First-principles data

| crystal | space group | case | method | result |
|---|---|---|---|---|
| Rb2Sn2O5 | C2/m | - | r2SCAN+rVV10 | density 4.89 g/cm³; cohesive energy 4.27 eV/atom |
| MnCo2As | Fm-3m | double counting: fixed, kelvin: 600 | PBEsol+DMFT at 600 K with a fixed double counting, paramagnetic | paramagnet's gap by DMFT 0.0 eV; paramagnet's largest lasting local moment along one axis by DMFT 3.5 μB; largest instantaneous local moment along one axis by DMFT 3.65 μB |
| K3Y(BO3)2 | Pnnm | - | r²SCAN | volume 14.7 Å³/atom |
| 2H-LiTaS2 | - | metal: Li | r²SCAN | reduction limit against Li 1.09 V; capacity for Li of the first step of reduction 319 mAh/g; oxidation limit against Li 1.74 V; capacity for Li of the first step of oxidation 35 mAh/g |
| RbBiMgNiO6 | P312 | - | r2SCAN+rVV10 | net magnetic moment 0.00 μB/atom |
| Th3Sn | Pm-3m | - | r²SCAN | formation energy -0.34 eV/atom |
| BaPtZn | P63/mmc | - | r²SCAN | net magnetic moment 0.00 μB/atom |
| Bi2UO6 | P-3m1 | - | HSE06 | theoretical band gap 2.63 eV |